Computed values

2H polytype of MoS$_{2}$ (P63/mmc) with bromine replacing 6.25% of the sulfur (2.3×10²¹ dopant atoms per cm³), bulk layered crystal, periodic array of neutral dopants, at the undoped r2SCAN+rVV10 lattice, no spin-orbit coupling by TASK on r²SCAN+rVV10 geometries (remark: not checked against measurements; its carriers are neither clearly free nor bound) → energy of the conduction valley at K relative to the valley between Γ and K (undoped host) -0.072 eV
Y,W-codoped polar orthorhombic ZrO$_{2}$ (Pca2₁) with 12.5% Y and 6.25% W on the cation sites, stress-free, one quasi-random Zr26Y4W2O64 cell, uniform polarization reversal through the tetragonal structure by r2SCAN (remark: not checked against measurements; the tetragonal structure is distorted) → switching barrier 13.7 meV per formula unit, energy of the reversed state relative to the start, with the dopants left in place -2.9 meV per formula unit, spontaneous polarization (half the charge switched along c) 42.9 μC/cm²
reaction Cu(Me-amd)* → Cu(CH3NC(CH3)NCH2)* + H* on Al-terminated θ-CuAl2(001) precovered with 2.2 Me-amd per nm², 1.83 nm² cell, Me-amd: N,N'-dimethylacetamidinate by harmonic transition-state theory on RPBE//rev-vdW-DF2 (remark: the surface itself rearranges; it may split as it lands; the layer has a lower arrangement that the search missed; the layer rearranges into a higher form than its reference, and a lower one may exist; may be too fast, as any rise to the separated fragments isn't counted) → log10 of the forward rate constant in s⁻¹ (200 °C) -1.7, log10 of the forward rate constant in s⁻¹ (300 °C) 0.9, log10 of the forward rate constant in s⁻¹ (400 °C) 2.7
amorphous In-Zn-O with In:Zn = 1:5, O atom (bonded to 4 Zn; 3.67 Å from the defect) at an O vacancy holding one H (charge +1; as H on metal; the missing O was bonded to 1 In and 3 Zn; nearest metals In at 2.0 Å, Zn at 2.1 Å, Zn at 2.3 Å, Zn at 3.1 Å and Zn at 3.2 Å) by LAK on r²SCAN geometries (remark: such values missed their lab check; a learned potential made the glass) → quadrupole coupling C_Q of ¹⁷O -2.00 MHz
NH$_{2}$* + O* → NH* + OH* step on the (110) facet of tetragonal-phase MoSi$_{2}$ with Mo/Si termination by harmonic transition-state theory on optB88-vdW//rev-vdW-DF2 (remark: the same calculation in rev-vdW-DF2 missed its lab check on barriers) → log10 of the forward rate constant in s⁻¹ (200 °C, per site at unit coverages) 2.4, log10 of the forward rate constant in s⁻¹ (300 °C, per site at unit coverages) 4.2, log10 of the forward rate constant in s⁻¹ (400 °C, per site at unit coverages) 5.6, log10 of the backward rate constant in s⁻¹ (300 °C, per site at unit coverages) 5.2
adsorbate-free Si(100) with buckled Si-Si dimers in a p(2×2) arrangement, Zr atom (bonded to 4 N, and to 2 Si of the surface) of intact adsorbed Zr(NEtMe)4, coverage 0.42 per nm² by r²SCAN ΔSCF on r²SCAN+rVV10 geometries (remark: its lab check passed, but had no case like this; partly dissociated, with a bond stretched by over 18%; its calibration, in a metal, may not carry over; less sure, as electrons probably drifted into a level that the hole pulls down; less sure for a transition metal in a compound) → core-level Zr 3d5/2 binding energy (from the vacuum level of the adsorbate-free surface, calibrated to one measured line) 185.90 eV
B located at the Σ5 (001) twist grain boundary of fcc Cu, one solute atom per 0.64 nm² by PBEsol (remark: the same calculation in r2SCAN missed its lab check) → segregation energy from an interstitial site in bulk Cu (negative if bound) (most stable site) -1.63 eV
gaseous dioxane, name: 1,4-dioxane by G0W0@ωB97X-D3(BJ)//ωB97X-D3(BJ) → binding energy of occupied level 7 (counted from the highest, with levels of like energy grouped) 14.1 eV, binding energy of occupied level 8 (counted from the highest, with levels of like energy grouped) 15.6 eV, binding energy of occupied level 9 (counted from the highest, with levels of like energy grouped) 16.3 eV, binding energy of occupied level 10 (counted from the highest, with levels of like energy grouped) 16.5 eV, binding energy of occupied level 11 (counted from the highest, with levels of like energy grouped) 17.3 eV, binding energy of occupied level 12 (counted from the highest, with levels of like energy grouped) 19.5 eV